Simulation summary

We ran PBEsol on the band of the twist of SiH2 bonded to two Ge (one mode per cell) at the reacting site after the step SiH2(g) → SiH2* (at the two atoms of one dimer (bare Ge and bare Ge)) on clean Si(001)-2×1 (2.4 nm² cell) (remark: the product may have lower forms) and found that its harmonic wavenumber is 518 1/cm.
We ran PBEsol on the band of the antisymmetric C-H stretch of CH2 bonded to C and Si (mixed with the antisymmetric C-H stretch of CH2 bonded to two C; one mode per cell) at the reacting site after the step O-H* + Si(nPr)Cl3 → O-Si(nPr)Cl2* + HCl on amorphous SiO2 with 4.1 OH per nm² (1.5 nm² cell) (remark: such values missed their lab check in r2SCAN+rVV10; one small patch, and a learned potential made the glass; the product may have lower forms) and found that its harmonic wavenumber is 2995 1/cm.